Calculated properties

Within harmonic transition-state theory on RPBE//rev-vdW-DF2, the surface reaction CH3NC(CH3)NCH_ads → CH3NC(CH3)N_ads + CH_ads on NiAl(100), Al termination is found to have a decadic logarithm of the forward rate coefficient in s⁻¹ at 200 °C of 6.0, a decadic logarithm of the forward rate coefficient in s⁻¹ at 300 °C of 7.2, a decadic logarithm of the forward rate coefficient in s⁻¹ at 400 °C of 8.0 and a base-10 logarithm of the per-site reverse rate constant in s⁻¹ at 300 °C and unit coverages of -4.8.
Within harmonic transition-state theory on RPBE//rev-vdW-DF2, the reaction Ir(MeCp)(chd)* → Ir(MeCp)* + chd* on Ir(111) precovered with 3.7 NH per nm² (1.61 nm² cell, chd: 1,3-cyclohexadiene) (remark: the layer has a lower arrangement that the search missed; the search may have missed a lower arrangement of the layer; the path may rise further; only an estimate, as no saddle converged; may be too fast, as any rise to the separated fragments isn't counted; the reactant is unbound in this method, so this means little) is found to have a decadic logarithm of the forward rate coefficient in s⁻¹ at 200 °C of -1.2, a decadic logarithm of the forward rate coefficient in s⁻¹ at 300 °C of 1.3 and a decadic logarithm of the forward rate coefficient in s⁻¹ at 400 °C of 3.1.